Computed values

compound & method & remark & result \\
\hline
reaction Al(N(CH3)2)(CH3)2* → Al(N(CH3)2)(CH3)* + CH3* on Mo(110) & optB88-vdW//rev-vdW-DF2 & the same calculation in rev-vdW-DF2 missed its lab check; no saddle, as the path falls straight to the products; the top lies below the separated reactants or products & forward barrier on the proposed reaction coordinate, measured from the adsorbed reactant -0.05 eV; E$_{max}$ of the proposed path vs. gas-phase reactant -2.47 eV \\
reaction Al(CH3CH(CH2)CH3)(Cp)* → Al(CH3CH(CH2)CH3)* + (Cp)* on Al-terminated γ-TiAl(110) & RPBE//rev-vdW-DF2 & no saddle, as the path falls straight to the products & forward barrier on the proposed reaction coordinate, measured from the adsorbed reactant 0.10 eV \\
the reaction SiH2* → SiH* + H* on Si-terminated tetragonal MoSi2(112) & rev-vdW-DF2 & this method missed its lab check; the surface itself rearranges; no saddle, as the path falls straight to the products & forward barrier on the proposed reaction coordinate, measured from the adsorbed reactant 0.59 eV \\
dissociation of adsorbed Al(C$_2$H$_5$)Br$_2$ into Al(C$_2$H$_5$)Br* and Br* on Al-terminated Al$_3$Ta(110) & r²SCAN+rVV10//rev-vdW-DF2 & the same calculation in rev-vdW-DF2 missed its lab check; no saddle was found on the path; the top lies below the separated reactants or products & forward barrier on the proposed reaction coordinate, measured from the adsorbed reactant 0.32 eV; E$_{max}$ of the proposed path vs. gas-phase reactant -1.96 eV \\
loss of the cyclic CCHCHCHCHCH ligand from adsorbed Ru(cyclo-CCHCHCHCHCH) to the Ru(10$\bar{1}$5) surface, leaving Ru* & optB88-vdW//rev-vdW-DF2 & the same calculation in rev-vdW-DF2 missed its lab check; no saddle, and the path may rise further & forward barrier on the proposed reaction coordinate, measured from the adsorbed reactant 0.30 eV \\
the reaction SiH* → H* + Si* on Si-terminated NiSi2(111) & RPBE//rev-vdW-DF2 & no saddle, and the path may rise further & forward barrier on the proposed reaction coordinate, measured from the adsorbed reactant 0.14 eV \\
the reaction SiClI* → SiI* + Cl* on Si-terminated C54-TiSi2(111) & RPBE//rev-vdW-DF2 & no saddle was found on the path & forward barrier on the proposed reaction coordinate, measured from the adsorbed reactant 0.70 eV \\
surface reaction SiH$_2$CH$_2$CHCH$_2$(a) → CH$_2$CHCH$_2$(a) + SiH$_2$(a) on Si-terminated MnP-structured RhSi(011) (axes b < a < c) & rev-vdW-DF2 & this method missed its lab check; no saddle, as the path falls straight to the products & forward barrier on the proposed reaction coordinate, measured from the adsorbed reactant 0.42 eV \\
decomposition of surface-bound ZnF$_2$ to surface-bound ZnF and fluorine adatom on W(110) & r²SCAN+rVV10//rev-vdW-DF2 & the same calculation in rev-vdW-DF2 missed its lab check; an adsorbate has partly split; no saddle, as the path falls straight to the products; the top lies below the separated reactants or products & forward barrier on the proposed reaction coordinate, measured from the adsorbed reactant -0.07 eV \\
the reaction Al(CH3)Cl2* → AlCl2* + CH3* on Ni(111) & r²SCAN+rVV10//rev-vdW-DF2 & the same calculation in rev-vdW-DF2 missed its lab check; a bond is so stretched that an adsorbate may be little more than its pieces; no saddle, as the path falls straight to the products & forward barrier on the proposed reaction coordinate, measured from the adsorbed reactant 0.23 eV \\
Si$_2$H$_6$* → SiH$_3$SiH$_2$* + H* on Ni/Si-terminated NiSi(111) & rev-vdW-DF2 & this method missed its lab check; no saddle was found on the path; the top lies below the separated reactants or products & forward barrier on the proposed reaction coordinate, measured from the adsorbed reactant -0.01 eV; E$_{max}$ of the proposed path vs. gas-phase reactant -0.46 eV \\
the reaction AlH(CH3)2Br* → AlH(CH3)2* + Br* on Al/Sc-terminated Al3Sc(111) & rev-vdW-DF2 & this method missed its lab check; no saddle, as the path falls straight to the products; the top lies below the separated reactants or products & forward barrier on the proposed reaction coordinate, measured from the adsorbed reactant -0.03 eV \\
the reaction Ti(CH3CH(CH3)O)3(NH2)* → Ti(CH3CH(CH3)OH)(CH3CH(CH3)O)2(NH)* on N/Ti-terminated TiN(100) & rev-vdW-DF2 & this method missed its lab check; no saddle, and the path may rise further; the top lies below the separated reactants or products & forward barrier on the proposed reaction coordinate, measured from the adsorbed reactant 1.63 eV \\
Al(CH$_3$CH(CH$_2$)CH$_3$)F* and F* formation from Al(CH$_3$CH(CH$_2$)CH$_3$)F$_2$* on the NiAl(110) surface terminated by aluminum and nickel & rev-vdW-DF2 & this method missed its lab check; no saddle was found on the path; the top lies below the separated reactants or products & forward barrier on the proposed reaction coordinate, measured from the adsorbed reactant 0.68 eV; E$_{max}$ of the proposed path vs. gas-phase reactant -1.23 eV \\
elementary step *Al(CH$_3$CH(CH$_2$)CH$_3$)2I → *Al(CH$_3$CH(CH$_2$)CH$_3$)2 + *I over the Al-terminated Al$_3$Ti (110) facet & RPBE//rev-vdW-DF2 & no saddle, as the path falls straight to the products; further bonds break past the saddle & forward barrier on the proposed reaction coordinate, measured from the adsorbed reactant 0.00 eV; E$_{max}$ of the proposed path vs. gas-phase reactant -0.03 eV \\
the reaction Rh(CH2CHCH2)* → Rh* + CH2CHCH2* on Rh(211) & rev-vdW-DF2 & this method missed its lab check; no saddle was found on the path & forward barrier on the proposed reaction coordinate, measured from the adsorbed reactant 0.05 eV \\